Calculated properties

## VCuGaAl (space group Pmmm)
r2SCAN meta-GGA results
interband imaginary permittivity ε″ at 3 eV: 13
interband imaginary permittivity ε″ at 5 eV: 15

## Rb₂LaPaSe₄ (space group P2/m, monoclinic)
r2SCAN+rVV10 results
minimum protactinium–selenium bond distance d_min: 2.94 Å
minimum lanthanum–selenium bond distance d_min: 3.02 Å
minimum rubidium–selenium bond distance d_min: 3.40 Å

## Ca₂RhIr₃Ga₄ (space group P4̄m2, tetragonal)
r2SCAN meta-GGA results
real part ε1 of the complex permittivity for 633 nm light: -4.7
Im(ε) at 633 nm: 24

## Ba2ScMg3Sn4 (space group P-4m2)
r2SCAN meta-GGA results
DOS at EF: 0.29 per eV per atom

## C₁₃H₁₆N₂O₅ (space group P1̄, triclinic)
r2SCAN+rVV10 shifted to the HSE06 gap results
long-wavelength index of refraction: 1.73
ε∞: 3.01
refractive index at a wavelength of 589 nm: 1.78
long-wavelength Δn: 0.274
optical birefringence at 589 nm: 0.331
Abbe number Vd: 19

## SrSc₄Si₅O₁₇ (space group P2₁/m, monoclinic)
r2SCAN meta-GGA results
m* of holes at 2° from the a-axis: 5.9 m_0
effective hole mass parallel to b: 8.8 m_0
hole effective mass at 2° from the normal to the ab plane: 17 m_0

## HfTiW (space group Imma, orthorhombic)
r2SCAN meta-GGA results
hafnium 5d density of states at the Fermi energy per eV per hafnium atom: 1.84
titanium 3d density of states at the Fermi energy per eV per titanium atom: 1.55
tungsten 5d density of states at the Fermi energy per eV per tungsten atom: 0.65

## TiCoRuSn (space group F-43m)
r2SCAN meta-GGA results
avg. Bader charge (Ti): 1.40 e
avg. Bader charge (Co): -0.35 e
avg. Bader charge (Ru): -1.25 e
avg. Bader charge (Sn): 0.20 e